Formula	Symmetry	Functional	Remark	Mixing enthalpy with respect to C2/m CdSr$_{4}$O$_{5}$ and C2/m CdCa$_{4}$O$_{5}$ [meV/atom]
CdSr$_{2}$Ca$_{2}$O$_{5}$	Cm	PBEsol+D3	doubtful: it includes the strain energy of another functional's geometry	17.60